First-principles data

Task: estimate the HSE06 ΔSCF on r2SCAN+rVV10 geometries result for a surface O atom (bonded to H and 2 Hf, and to Si of the adsorbate; 0.2 Å below the adsorbate-free surface's top heavy atom) beside intact adsorbed trisilylamine on hydroxylated monoclinic HfO2(-111), with 2.3 terminal OH and 2.3 bridging OH per nm² (coverage 0.76 per nm²) (remark: its lab check passed, but had no case like this).
Answer: O 1s binding energy (referenced to the vacuum level of the adsorbate-free surface, calibrated to one measured line) 537.31 eV and binding energy offset of the oxygen 1s photoemission peak from the substrate's own peak 2.12 eV

Q: What does r2SCAN-D4//ωB97X-D3(BJ) give for the gas-phase dissociation WOCl4(NHMe2) → WOCl4 + HNMe2 (remark: not checked against measurements)?
A: The BDE(0 K) is 0.99 eV.

Task: estimate the HSE06 result for an N vacancy in the interfacial region of pseudomorphic Al0.25Ga0.75N on GaN(0001) (6.0 Å into the Al0.25Ga0.75N from interface 1, the Ga face, (0001), of GaN against Al0.25Ga0.75N, at a site bonded to 1 Al + 3 Ga) (remark: one site in one model; one charge is only metastable; this method missed its lab check).
Answer: thermodynamic charge-state transition energy (+1/0) from the valence band top of GaN 3.26 eV, E_CBM(GaN) − ε(+1/0) -0.05 eV, thermodynamic charge-state transition energy (+1/0) from the valence band top of Al0.25Ga0.75N 3.42 eV, E_CBM(Al0.25Ga0.75N) − ε(+1/0) 0.30 eV, thermodynamic charge-state transition energy (0/-1) from the valence band top of GaN 3.42 eV and E_CBM(GaN) − ε(0/-1) -0.21 eV

Task: estimate the r2SCAN-D4//ωB97X-D3(BJ) result for the gas-phase dissociation AlCl(NEt2) → Al(NEt2) + Cl (remark: not checked against measurements).
Answer: BDE(0 K) 3.65 eV

Q: What does rev-vdW-DF2 give for F absorbed interstitially just under the (0001) surface of Ru (the most weakly bound atom of an adsorbed layer of 10.5 F atoms/nm² (6 per cell), with the others left on the surface, most stable site 2.15 to 4.3 Å deep)?
A: The Δr_max of the host atoms (due to all F in the cell) is 0.60 angstrom and the host-lattice strain energy per cell due to all F atoms is 3.24 eV.

Task: estimate the r2SCAN+rVV10 result for GaMe3 adsorbed on W(110), with half a layer of O in threefold hollows (2×1) (coverage 0.88 per nm², intact) (remark: at best metastable, as a reacted form is lower in r2SCAN+rVV10).
Answer: Q_Bader(adsorbate), net -0.01 e and work function change upon adsorption 0.13 eV

Q: What does r2SCAN+rVV10 give for the reaction Si-H* + SiH3(NSi2H6) → Si-SiH3* + disilazane on Si(100)-(2×1):H with one H per dimer atom (1.18 nm² cell)?
A: The H–N separation at the saddle point for the bond that forms is 1.06 angstrom, the Si-Si separation at the saddle point (bond formed in the reaction) is 3.08 angstrom, the d_TS(Si–H) of the bond cleaved in the reaction is 2.31 angstrom, the d_TS(Si–N) of the bond cleaved in the reaction is 1.86 angstrom, the lower bound on the magnitude of the imaginary vibrational frequency at the transition state is 101 cm^-1 and the zero-point energy correction to the transition-state energy relative to the separated reactants is 0.08 eV.

Task: estimate the DD-PBE0 result for one added water molecule (whole or as two hydroxyls) in amorphous Ga-Zn oxide (Ga:Zn = 5:1) (at a site beside a void where it rests at charge 0 as two hydroxyls, with O bonded to Ga at 1.90 Å, Ga at 1.93 Å, Zn at 2.18 Å, and O bonded to Ga at 1.89 Å) (remark: a learned potential made the glass; not checked against measurements, and a related check on crystals missed; one site in one model; includes a lasting rearrangement of the glass).
Answer: energy of two hydroxyls relative to the intact molecule -0.04 eV